Calculated properties

At the r2SCAN+rVV10//rev-vdW-DF2 level, the reaction TiF3* → TiF2* + F* on Al-terminated Al3Ti(110) (remark: this method puts whole depositions too far uphill; may include the slab's own magnetism) shows a surface reaction energy ΔE, each adsorbate in its own cell of 0.63 eV.

According to DFT-r2SCAN, oxygen vacancy with incorporated sulfur near the interface between amorphous Al2O3 and the amorphous InGa3Zn2O8 beneath it (at a depth of 0.3 Å in amorphous InGa3Zn2O8 from interface 1) (remark: one site in one model; a metastable level in HSE06; the glass itself may hold the carrier; includes a wider rearrangement of the stack; the same calculation in HSE06 missed its lab check) has an E(+2/+1) − EV, with EV of amorphous InGa3Zn2O8 of 1.23 eV and an E(+1/0) − EV, with EV of amorphous InGa3Zn2O8 of 0.14 eV.

At the DFT-HSE06 level, monoclinic gallium(III) oxide (four-coordinate oxygen site) shows a nearest-neighbor O–Ga distance of 1.87 Å, an O–Ga stretching force constant for the nearest Ga atom of 9.9 eV/Å², an O–Ga distance to the 2nd nearest Ga atom of 2.01 Å, an O–Ga stretching force constant for the 2nd nearest Ga atom of 3.1 eV/Å², an O–Ga distance (3rd to 4th nearest Ga atoms) of 2.08 Å and a radial force constant per pair for the 3rd to 4th shortest O–Ga distances of 0.8 eV/Å².

At the RPBE ΔSCF on r2SCAN+rVV10 geometries level, a Ti atom (in Cl3Ti; bonded to 3 Cl, and to 3 Si and 4 Ni of the surface) of reacted TiCl4 (split into Cl3Ti (on Ni and Si) and Cl (on Si)) on clean (010) face of orthorhombic NiSi (Pnma, shortest axis b) (coverage = 0.89/nm2) (remark: its lab check passed, but had no case like this; the thin slab distorts; the surface is metastable, as it has a lower form; its calibration, in a metal, may not carry over; other products may be lower; less sure for a transition metal in a compound) shows a Ti 2p3/2 binding energy (referenced to the Fermi level, calibrated to one measured line) of 454.50 eV.